{"compound": "Σ3 (112) symmetric tilt grain boundary about the [1-10] axis in CsCl-type RuAl, with Ni substituting for Al", "system": "1.15 solute atoms/nm²", "method": "DFT-PBEsol", "remark": "not checked against measurements; a lower, rearranged form isn't counted", "most-stable-site segregation energy, bulk RuAl same-site reference, negative when bound [eV]": -0.26}
{"compound": "cleavage of the SiF2(O2CH)–F bond in gas-phase SiF3(O2CH)", "method": "CCSD(T)//ωB97X-D3(BJ)", "remark": "not checked against measurements", "BDE at 0 K [eV]": 6.85}
{"compound": "β-Si3N4(0001), surface coverage 6.0 NH2 nm⁻² and 6.0 NH nm⁻²", "system": "reaction N-ZrCl3* + NH3 → N-ZrCl2(NH2)* + HCl (co-reactant's ligand exchange; following N-H* + ZrCl4 → N-ZrCl3* + HCl; the grafted Zr is bonded to one N and three NH2 of the surface), cell cross-section 1.50 nm² parallel to the surface", "method": "r2SCAN+rVV10", "remark": "this method missed its lab check on barriers; the saddle may be that of another motion", "forward reaction barrier from the adsorbed state [eV]": 1.42, "ΔE‡ measured from the infinitely separated reactants [eV]": 0.92, "reverse barrier from an intermediate [eV]": 1.09, "max(E_j − E_i) over all states i and later states j of the reaction path, including the desorbed state [eV]": 1.84}
{"compound": "amorphous TiO2 surface with an OH density of 4.1 nm⁻²", "system": "reaction O-H* + MoCp2H2 → O-MoH2(C5H5)* + CpH (MoCp2H2 = bis(cyclopentadienyl)dihydridomolybdenum), cell footprint 1.46 nm², gas pressure set to 10 Pa", "method": "transition-state theory on r2SCAN+rVV10", "remark": "this method missed its lab check on sticking probabilities; a lower path may exist; one patch of a glass that a learned potential made; with estimated vibrations", "log10 of the net rate per site in s⁻¹ at 150 °C, ignoring competing reactions": -5.7, "log10 of the net rate per site in s⁻¹ at 250 °C, ignoring competing reactions": -3.7, "log10 of the net rate per site in s⁻¹ at 350 °C, ignoring competing reactions": -3.4, "log10 of the net rate per site in s⁻¹ at 450 °C, ignoring competing reactions": -3.1}
{"compound": "HCOOH* dissociation to CHOH* + O* on Br/Mo(110) with 5.3 Br atoms/nm²", "system": "1.12 nm² of surface per periodic cell", "method": "harmonic transition-state theory on optB88-vdW//rev-vdW-DF2", "remark": "the same calculation in rev-vdW-DF2 missed its lab check on clean surfaces' barriers; the barrier may be too high, as the path starts above the reactants' lowest state; any barrier to entering the layer is left out", "log10 of the unblocked reaction probability per gas-surface encounter at 300 °C (no blocking by the layer)": 0.0}
{"compound": "interstitial O in a non-crystalline In-Ga-Zn mixed oxide (In:Ga:Zn = 10:1:1 by moles of metal)", "system": "site hosting a peroxo group at defect charge 0, one O having Zn and In neighbors at 2.10 and 2.28 Å respectively, its partner three In at 2.18, 2.19 and 2.37 Å", "method": "DFT (r2SCAN)", "remark": "a learned potential made the glass; not checked against measurements, and a related check on crystals missed; one site in one model; includes a lasting rearrangement of the glass", "(0/2-) CTL above the VBM [eV]": 0.80}
{"compound": "zircon-type ZrSiO4", "system": "K(i) defect", "method": "G0W0 from r2SCAN + r2SCAN relaxation energies", "remark": "a lower state may be missing; the carriers may be the host's own; the host's gap may be too narrow; the carriers probably lie mostly on the host's atoms; not converged with the cell's size; not checked against measurements", "(+/0) CTL above the VBM [eV]": 5.72}
{"compound": "I2* → 2 I* on Al/Ir-terminated IrAl(110)", "method": "harmonic transition-state theory on r2SCAN+rVV10//rev-vdW-DF2", "remark": "the same calculation in rev-vdW-DF2 missed its lab check on barriers; no saddle, as the path falls straight to the products; a reactant or product has no intact minimum", "log10 of the backward rate constant in site⁻¹ s⁻¹ at 300 °C and unit coverages": -12.4}
{"compound": "an adlayer of NH on Cu(111)", "system": "0.9 nm² cell", "method": "RPBE//rev-vdW-DF2", "remark": "at best metastable in rev-vdW-DF2", "ΔE_f per adsorbate at 15.5 nm^-2 vs. NH3(g) and H2(g), mean [eV]": 2.83}
{"compound": "Si(111):H with one H per top Si", "system": "etch step (*Si)SiF3 + HF(g) + NH3(g) → *SiH + NH3(g) + SiF4(g) (HF breaking the last Si-Si back bond, with NH3 as the proton's relay; once the site has reacted with 2 HF), simulation cell with a 1.15 nm² cross-section parallel to the surface", "method": "r2SCAN+rVV10", "d_Si-H (new bond, product) [angstrom]": 1.47}
{"compound": "hydroxylated (-111) face of monoclinic-phase HfO2 bearing 2.3 terminal and 2.3 bridging OH groups per square nanometer", "system": "surface O atom (bonded to 3 Hf, and to Hf of the adsorbate; 1.0 Å below the adsorbate-free surface's top heavy atom) beside the adsorbed product of the step (O)2Hf(NEtMe)2* + H2O → (O)2Hf(NEtMe)(OH)* + HNEtMe (earlier: Hf(NEtMe)4 binds at O-H and loses NEtMe as HNEtMe, then the grafted group loses NEtMe as HNEtMe to another O-H), θ = 0.76 nm⁻²", "method": "r2SCAN on r2SCAN+rVV10 geometries", "remark": "the product may have lower forms", "ground-state partial charge on O from Bader analysis [e]": -1.36, "Bader charge on O in the core-hole state, including the charge of the hole [e]": -0.83}
{"compound": "low-density amorphous InGaZnO4 (5.24 g/cm³)", "system": "O atom (bonded to 1 In, 1 Ga and 1 Zn; 3.72 Å from the defect) at interstitial H (charge +1; as a hydroxyl; nearest metals Zn at 2.5 Å, In at 2.7 Å, Ga at 3.2 Å, Ga at 3.4 Å and Zn at 3.5 Å)", "method": "DFT (r2SCAN)", "remark": "not checked against measurements; a learned potential made the glass; without the cell's charged background, about 0.2 eV higher per unit of positive charge; with the core hole its sign may differ", "O 1s binding energy shift in the initial-state approximation, relative to the O mean in the pristine film [eV]": 0.12, "initial-state O 1s core-level shift (CLS) from the same atom's binding energy in the pristine structure [eV]": 0.18}
{"compound": "aqueous complexation of [Ru(H2O)6]³⁺ with the dianion C3H2O4²⁻ yielding [Ru(C3H2O4)(H2O)4]⁺ plus 2 H2O", "system": "ligand, in any protonation state: malonate", "method": "r2SCAN-D4/SMD//B3LYP-D4 with 12 explicit outer waters", "remark": "the same calculation in ωB97M-V/SMD missed its lab check; the method's mean absolute error on like measurements is 1.9 log units", "log K for binding at 25 °C": 14.5}
{"compound": "formation of Mo(PF3)2* and NH* from Mo(NH)(PF3)2* on the Mo/N-terminated (001) facet of β-phase Mo2N", "method": "harmonic transition-state theory on optB88-vdW//rev-vdW-DF2", "remark": "the same calculation in rev-vdW-DF2 missed its lab check on barriers", "200 °C forward rate constant, log10(k/s⁻¹)": 8.5, "300 °C forward rate constant, log10(k/s⁻¹)": 9.3, "400 °C forward rate constant, log10(k/s⁻¹)": 9.9, "log10 of the backward rate constant in site⁻¹ s⁻¹ at 300 °C and unit coverages": 8.4}
{"compound": "the reaction HI* → H* + I* on Ru(0001) precovered with 5.9 I per nm²", "system": "1.02 nm² cell", "method": "harmonic transition-state theory on RPBE//rev-vdW-DF2", "remark": "the saddle is mainly another motion than the bond's breaking; the reactant is unbound in this method, so this means little", "200 °C forward rate constant, log10(k/s⁻¹)": 11.1, "300 °C forward rate constant, log10(k/s⁻¹)": 11.5, "400 °C forward rate constant, log10(k/s⁻¹)": 11.7}
{"compound": "outward migration of hydrogen at Rh(111)", "system": "1.8 × 10¹⁴ H atoms/cm², from the preferred site 2.15–4.3 Å deep to the preferred subsurface site in the top 2.15 Å, tunneling not included", "method": "RPBE + harmonic transition-state theory on rescaled rev-vdW-DF2 geometries and vibrations", "lg(k/s⁻¹) at 200 °C": 7.2, "lg(k/s⁻¹) at 300 °C": 8.2, "lg(k/s⁻¹) at 400 °C": 8.9}
{"compound": "RuBr(CO)3 + Br⁻ channel of DEA to gaseous RuBr2(CO)3", "method": "B2GP-PLYP-D3(BJ)//ωB97X-D3(BJ)", "remark": "not checked against measurements", "E_th (thermochemical, 0 K) [eV]": -0.62}
{"compound": "gaseous PtOF2⁻", "system": "doublet, anion of: difluorooxoplatinum", "method": "ωB97X-D3(BJ)", "d(Pt–O) [angstrom]": 1.748, "center-to-ligand Pt-F separation [angstrom]": 1.953, "F–Pt–F angle [deg]": 77, "narrowest F–Pt–O angle [deg]": 141, "θ_max(F–Pt–O) [deg]": 142}
{"compound": "a-In–Ga–Zn–O with cation ratio In:Ga:Zn = 2:1:3", "system": "O atom (bonded to 3 In and 1 Zn; 3.30 Å from the defect) at an O vacancy (charge 0; the missing O was bonded to 1 In and 2 Zn; nearest metals In at 1.2 Å, Zn at 2.3 Å, Zn at 2.4 Å, In at 3.0 Å and Zn at 3.1 Å)", "method": "DFT (r2SCAN)", "remark": "not checked against measurements; a learned potential made the glass; includes a lasting rearrangement of the glass; with the core hole its sign may differ", "O 1s binding energy shift in the initial-state approximation, relative to the O mean in the pristine film [eV]": -0.24, "initial-state O 1s core-level shift (CLS) from the same atom's binding energy in the pristine structure [eV]": 0.35}
{"compound": "OH-terminated amorphous Al2O3 (7.2 OH nm⁻²)", "system": "surface O atom (bonded to 3 Al; accepting an H bond from O; 2.9 Å below the adsorbate-free surface's top heavy atom) beside reacted SiHCl3 (split into Cl2H2OSi (with OH from the slab, with no bond to the surface) and Cl (on Al)), θ = 0.90 nm⁻²", "method": "r2SCAN on r2SCAN+rVV10 geometries", "remark": "one small patch, and a learned potential made the glass; the surface is metastable, as it has a lower form; other products may be lower", "ground-state partial charge on O from Bader analysis [e]": -1.64, "Bader charge on O in the core-hole state, including the charge of the hole [e]": -0.94}
{"compound": "fluorine-doped silicate glass (SiOF) with 7 at% F (Si36F8O68 supercell)", "system": "reaction Si-O + HCl → Si-Cl + H-O of one molecule with one Si-O bond, at one 1.59 Å bond picked as typical, with the attacked Si bonded to 1 F and 3 O, and the leaving O to 2 Si at an angle of 153° to the bond", "method": "r2SCAN+rVV10", "remark": "the glass is a bond-switching model; the attacked bond doesn't fully break", "calculated E_g (Γ point, TS) [eV]": 5.24, "calculated supercell band gap at Γ in the product state [eV]": 5.72}
{"compound": "amorphous SiO2 surface with an OH density of 4.1 nm⁻²", "system": "reaction O-H* + O-SiPh(OMe)2* → (O)2SiPh(OMe)* + MeOH (later ligand exchange; following O-H* + SiPh(OMe)3 → O-SiPh(OMe)2* + MeOH; the grafted Si is bonded to one O of the surface), cell cross-section 1.45 nm² parallel to the surface", "method": "HSE06-D3(BJ)//r2SCAN+rVV10", "remark": "r2SCAN+rVV10 missed its lab check on barriers; a lower path may exist; may be largely strain; one patch of a glass that a learned potential made", "E_a [eV]": 1.96, "reverse barrier height with respect to the products in their adsorbed state [eV]": 0.84}
{"compound": "interstitial O near the interface of amorphous HfO2 on amorphous In3GaZn2O8", "system": "1.8 Å into the amorphous In3GaZn2O8 from interface 1, bonded to 1 Hf + 1 O at charge +2, bonded to 1 Hf + 2 Zn at charge -2", "method": "TASK", "remark": "one site in one model; the glass itself may hold the carrier; its depth differs with its charge; the same calculation in HSE06 missed its lab check", "0/-2 CTL referenced to the VBM of amorphous In3GaZn2O8 [eV]": 0.42}
{"compound": "gaseous RhCl(NH2)", "system": "name: amidochlororhodium", "method": "ωB97M-V//ωB97X-D3(BJ)", "Rh 4d character of the added electron's orbital in the geometry-optimised anion [%]": 95, "Cl 3p character of the added electron's orbital in the geometry-optimised anion [%]": 4, "RMS radius of the excess-electron orbital in the relaxed anion [angstrom]": 1.1}
{"compound": "cubic Al2Ca", "space_group": "#227", "system": "randomly placed Al atoms on Ca sites, 5.9 defects per 100 lattice sites, i.e. 18% of the Ca sublattice, static lattice, directionally averaged", "method": "r2SCAN + Kubo-Greenwood on PBEsol geometries", "remark": "not checked against measurements", "ρ_res [μΩ-cm]": 32.5, "concentration-normalised residual resistivity of the defects [μΩ cm per % of sites]": 5.5}
{"compound": "silicon atom replacing sulfur in a free-standing 1T-SnS2 monolayer", "method": "hybrid DFT (HSE06)", "remark": "such values missed their lab check", "(-/2-) CTL above the VBM [eV]": 2.78, "(-/2-) CTL below the CBM [eV]": -0.26, "charge-state transition energy E(-1/-2) on the absolute vacuum scale [eV]": -4.66}
{"compound": "a-In–Ga–Zn–O with cation ratio In:Ga:Zn = 3:2:1", "system": "In atom (bonded to 6 O; 2.76 Å from the defect) at interstitial H (charge +1; as a hydroxyl; nearest metals Ga at 2.4 Å, Ga at 2.7 Å, In at 2.8 Å, Ga at 3.1 Å and Ga at 3.4 Å)", "method": "LAK on r2SCAN geometries", "remark": "such values missed their lab check, which had only other elements; a learned potential made the glass; the sign means little, as η is near 1", "¹¹⁵In NQCC (C_Q) [MHz]": 125}
{"compound": "2H-molybdenum ditelluride", "space_group": "#194", "system": "P(Mo) defect", "method": "DD-RSH-CAM", "remark": "this method missed its lab check on levels", "ZPL (h⁺ capture at q = -1) [eV]": 0.63, "E_rel (h⁺ capture at q = -1) [eV]": 0.08, "PL peak position for radiative hole capture by the -1 charge state [eV]": 0.55, "photoluminescence linewidth at 300 K for recombination of a valence-band hole with the defect in charge state -1 [eV]": 0.15}
{"compound": "rhombohedral yttrium oxyfluoride", "system": "C(F) defect", "method": "hybrid DFT (HSE06)", "remark": "an unsure finite-size correction; the host's gap may be too narrow", "(5+/3+) CTL above the VBM [eV]": 2.65, "(5+/3+) CTL below the CBM [eV]": 3.97}
{"compound": "hexagonal palladium silicide", "space_group": "#189", "system": "free-standing 0.32 nm thick (11-20) film, [0001] transport at 300 K, asymmetrically terminated film of 5 atomic planes, Pd outermost on top with the next Pd plane 0.44 Å below the cut", "method": "PBEsol on rescaled r2SCAN geometries", "remark": "not checked against measurements", "ballistic electrical conductance per unit transverse length [G₀/nm]": 2.07, "area-specific ballistic conductance G_bal/A [×10¹⁵ S/m²]": 0.498, "specific ballistic conductance (G/A) divided by its bulk value": 1.04, "conductivity ratio σ/σ_bulk assuming equal, constant relaxation times": 0.570}
{"compound": "isolated S⁰–Mo⁰ atom pair", "system": "spin-polarized (unrestricted), lowest state found", "method": "scalar-relativistic r2SCAN", "mean-square total spin ⟨S²⟩ at a distance of 0.2 Å": 2.07, "mean-square total spin ⟨S²⟩ at a distance of 0.25 Å": 2.07, "mean-square total spin ⟨S²⟩ at a distance of 0.3 Å": 2.05, "mean-square total spin ⟨S²⟩ at a distance of 0.35 Å": 6.00, "mean-square total spin ⟨S²⟩ at a distance of 0.4 Å": 0.00, "mean-square total spin ⟨S²⟩ at a distance of 0.45 Å": 0.00}
{"compound": "reconstructed, F-bearing fluorinated monoclinic ZrO2(-111) after substitution of F for O (1.5 O sites per nm², 2 F per site)", "system": "reaction O(surface) + F2(g) → 2 F(surface) + 1/2 O2(g), simulation cell with a 1.33 nm² cross-section parallel to the surface", "method": "r2SCAN+rVV10", "remark": "not checked against measurements; a rebuilt layer, which a real surface needn't reach", "avg. reaction energy, zero to current coverage [eV]": -4.43}